Simulation summary

According to r2SCAN, interstitial H in amorphous In-Ga-Zn oxide (In:Ga:Zn = 3:2:1) (charge -1, as a hydroxyl whose O is bonded to Ga at 1.98 Å, In at 2.17 Å, with the next O 2.36 Å from H) (remark: a learned potential made the glass; this method's wavenumbers just missed their lab check) has an O-H stretching frequency in the harmonic approximation of 3551 cm⁻¹, a bond length d(O-H) of 0.978 angstrom and a H Bader charge of 0.60 e.